WC predicts that the (010) facet of AgGaAsBr (space group Cc) (4.2 Å film) (remark: doubtful: it includes the strain energy of another functional's geometry) has a surface energy per unit area of 0.21 J/m^2.

WC gives the (001) facet of face-centered cubic cobalt (8.8 Å film) (remark: doubtful: it includes the strain energy of another functional's geometry) a surface energy per unit area of 2.90 J/m^2. In experiments on Co (Fm-3m), the mean surface energy is 2.282 J/m² (high temperature, near melting point).

r2SCAN predicts that the (11-20) facet of Ti₄HgPbC₂ (space group P-6m2) (7.8 Å film) (remark: doubtful: it includes the strain energy of another functional's geometry) has a surface energy per unit area of 2.01 J/m^2.

PBE predicts that the (11-20) facet of Li₂CuAlAs₂ (space group R3m) (8.3 Å film) (remark: doubtful: it includes the strain energy of another functional's geometry) has a surface energy per unit area of 0.52 J/m^2.

PBEsol predicts that the (010) surface of PtNiCu2 (space group C2/m) (5.3 Å film) has a surface energy per unit area of 2.32 J/m^2.

r2SCAN predicts that the (110) facet of B2 MgSc (space group Pm-3m) (12.6 Å film) has a surface energy per unit area of 1.17 J/m^2.

SevenNet-l3i5 (machine-learned potential) gives the (010) facet of ordered W₀.₅Mo₀.₅Si₂ (space group Cmmm) (7.8 Å film) a surface energy per unit area of 1.75 J/m^2.

PBE predicts that the (001) surface of BaAgO2 (space group Cmcm) (4.4 Å film) has a surface energy per unit area of 0.58 J/m^2.